HfO2 (Pca2_1), Si dopant on a Hf site by G₀W₀@r2SCAN + r2SCAN relaxation energies (remark: the host's gap may be too narrow; not converged with the cell's size; not checked against measurements) → transition level above valence band (-1/-2) 5.14 eV